DFT results

digallium pentatelluride (Ga2Te5) (space group I4/m); DFT-LDA; hole effective mass (harmonic mean over directions) 0.257 mₑ
LuMoN3 (lutetium molybdenum nitride) (space group R3c); DFT (PBEsol) (remark: doubtful); hole effective mass (harmonic mean over directions) 1.949 mₑ
GaBN2 (space group Amm2); rev-vdW-DF2 (remark: doubtful); hole effective mass (harmonic mean over directions) 1.814 mₑ
InMgSiN3 (space group Cc); r2SCAN meta-GGA; hole effective mass (harmonic mean over directions) 1.023 mₑ
Ag6AsPSe8 (space group Pm); SCAN; hole effective mass (harmonic mean over directions) 1.065 mₑ
Hf2Ni2AlSb (hafnium nickel aluminum antimonide) (space group I-42d); EV93; hole effective mass (harmonic mean over directions) 0.896 mₑ
GaAl4As2Sb3 (space group Cm); r2SCAN meta-GGA; hole effective mass (harmonic mean over directions) 0.280 mₑ
Na2MgSnSe4 (sodium magnesium tin selenide) (space group I-4); MS1; hole effective mass (harmonic mean over directions) 0.677 mₑ
ZnIn2SeS3 (space group Cm); DFT (PBEsol); hole effective mass (harmonic mean over directions) 0.369 mₑ; Hill shear modulus 21.95 GPa; VRH-averaged elastic modulus E 56.08 GPa; highest zone-center phonon frequency of the computed cell 315.5 cm^-1; mixing enthalpy with respect to P-42m ZnIn2Se4 and P-42m ZnIn2S4 1.947 meV per atom; Hill-averaged Poisson ratio 0.277
Sn2S3Se (space group P-1), sheet, 2 layers; rVV10 (remark: doubtful); hole effective mass (harmonic mean over directions) 0.540 mₑ
BiSb3S2Se4 (space group Pm); HSE06+D3(BJ) (remark: doubtful: the gap is so narrow that the bands may be inverted); hole effective mass (harmonic mean over directions) 0.102 mₑ
Y2Ba2Te3SeH2 (space group Fmmm); DFT (PBEsol); hole effective mass (harmonic mean over directions) 0.280 mₑ; mixing enthalpy with respect to P4/mmm BaYSe2H and P4/mmm BaYTe2H 9.888 meV per atom
Rb2BaCd2S4 (rubidium barium cadmium sulfide) (space group C2/m); r2SCAN meta-GGA (remark: doubtful); hole effective mass (harmonic mean over directions) 1.373 mₑ
Na2CdTiO4 (sodium cadmium titanium oxide) (space group I-4); r2SCAN meta-GGA; hole effective mass (harmonic mean over directions) 2.893 mₑ
K4CuAgSbBi (space group Cm); mBJ (remark: doubtful); hole effective mass (harmonic mean over directions) 2.067 mₑ
MgCaSbI (space group R-3m), isolated sheet, 2 layers; r2SCAN+D3(BJ); hole effective mass (harmonic mean over directions) 0.327 mₑ
Cs2Rh2Se3S (space group Cm); DFT (PBEsol); hole effective mass (harmonic mean over directions) 0.876 mₑ; Hill shear modulus 32.58 GPa; VRH-averaged elastic modulus E 82.94 GPa; highest zone-center phonon frequency of the computed cell 296.8 cm^-1; mixing enthalpy with respect to R-3m CsRhSe2 and R-3m CsRhS2 6.937 meV per atom; Hill-averaged Poisson ratio 0.273
GaZnMgPN4 (space group Pc); r2SCAN+D3(BJ)-ATM; hole effective mass (harmonic mean over directions) 1.311 mₑ; highest zone-center phonon frequency of the computed cell 929.8 cm^-1; mixing enthalpy with respect to Pmn21 Mg2GaPN4 and Pmn21 Zn2GaPN4 -4.976 meV per atom
Na2HgSnSe4 (sodium mercury tin selenide) (space group I-4); DFT (PBEsol); hole effective mass (harmonic mean over directions) 0.447 mₑ; Hill shear modulus 5.90 GPa; VRH-averaged elastic modulus E 16.37 GPa; elastic constant C11 41.47 GPa; elastic constant C12 24.77 GPa
ordered Rb2S0.5Se0.5 (space group R-3m); r2SCAN meta-GGA (remark: doubtful); hole effective mass (harmonic mean over directions) 2.957 mₑ
ordered K2LiAl0.5Ga0.5P2 (space group I222); r2SCAN-L (remark: doubtful); hole effective mass (harmonic mean over directions) 2.069 mₑ
Fr2NiCl6 (francium nickel chloride) (space group Fm-3m); r2SCAN meta-GGA (remark: doubtful); hole effective mass (harmonic mean over directions) 3.133 mₑ
Al3GaSe6 (space group Cm); r2SCAN meta-GGA; hole effective mass (harmonic mean over directions) 0.570 mₑ; mixing enthalpy with respect to I41md Ga2Se3 and I41md Al2Se3 1.484 meV per atom
MgZn3SeTe3 (space group Cm); BEEF-vdW; hole effective mass (harmonic mean over directions) 0.274 mₑ
ordered In0.5Ga0.5AlBP3 (space group P1); TASK; hole effective mass (harmonic mean over directions) 0.299 mₑ
ordered Cs1.5K0.5H2SSe (space group P1); DFT (PBEsol); hole effective mass (harmonic mean over directions) 0.937 mₑ; median optical transition energy E_med 7.349 eV; mixing enthalpy with respect to P-1 Cs2H2SSe and P-1 K2H2SSe 10.22 meV per atom
KNa2VSe4 (space group I-42m); DFT (PBEsol); hole effective mass (harmonic mean over directions) 0.886 mₑ
ScRb2SbTe4 (space group P2/m); DFT (PBEsol) (remark: doubtful); hole effective mass (harmonic mean over directions) 0.502 mₑ
Cu2TeBr6 (space group R-3), isolated sheet, 1 layer; r2SCAN+D3(BJ); hole effective mass (harmonic mean over directions) 1.066 mₑ
TlHClBr (space group Cm); HISS (remark: doubtful); hole effective mass (harmonic mean over directions) 2.609 mₑ
ordered Ga0.2Al0.8N (space group Immm); DFT-LDA (remark: doubtful); hole effective mass (harmonic mean over directions) 0.683 mₑ
FrK2H3 (francium potassium hydride) (space group P-3m1); DFT (PBEsol); hole effective mass (harmonic mean over directions) 0.699 mₑ; Hill shear modulus 9.49 GPa; VRH-averaged elastic modulus E 22.84 GPa; elastic constant C11 24.44 GPa; elastic constant C12 6.79 GPa